crystal  case  method  remark  result
a-InGaO (In:Ga = 1:5)  O atom (bonded to 1 In and 2 Ga; 2.97 Å from the defect) at interstitial H (charge +1; as a hydroxyl; nearest metals Ga at 2.4 Å, Ga at 2.5 Å, In at 2.5 Å, Ga at 2.8 Å and Ga at 2.9 Å)  LAK on r2SCAN geometries  such values missed their lab check; a learned potential made the glass  C_Q (e²qQ/h) of ¹⁷O 4.68 MHz
amorphous In-Ga oxide (In:Ga = 3:1)  O atom (bonded to 1 In and 2 Ga at 1.87 to 2.10 Å), defect-free, quenched sample 2  DFT (r2SCAN)  such values missed their lab check; a learned potential made the glass  C_Q (e²qQ/h) of ¹⁷O 5.89 MHz; EFG asymmetry parameter η 0.26
underdense amorphous InGaZnO$_{4}$ of density 5.24 g/cm³  O atom (bonded to 4 In; 2.99 Å from the defect) at an O vacancy holding two H (charge 0; as two H on metals; the missing O was bonded to 2 In and 1 Ga; nearest metals Ga at 1.8 Å, In at 2.3 Å, In at 2.4 Å, Ga at 3.2 Å and Ga at 3.4 Å)  DFT (r2SCAN)  such values missed their lab check; a learned potential made the glass  C_Q (e²qQ/h) of ¹⁷O 3.24 MHz; EFG asymmetry parameter η 0.66
amorphous indium gallium zinc oxide with an atomic ratio of In:Ga:Zn = 10:1:1  O atom (bonded to 3 In at 2.07 to 2.19 Å), pristine, quenched model 2  r2SCAN with semicore states  such values missed their lab check; a learned potential made the glass  C_Q (e²qQ/h) of ¹⁷O 3.25 MHz